Computed values

SiH₄ on Ge(111) whose top Ge atoms each carry one H, adsorbed as the whole molecule, 0.80 per square nanometre / RPBE-D3//r²SCAN+rVV10 (remark: not checked against measurements) / adsorption energy (negative if bound) -0.14 eV